DFT-PBE predicts that the (111) surface of L12 NbCo3 [Pm-3m] (8.3 Å film) has a work function of 4.84 eV.
DFT-PBEsol gives a (0 1 0)-oriented HfZr2N3 surface [Immm, no. 71] (6.8 Å thick film) a work function of 2.25 eV.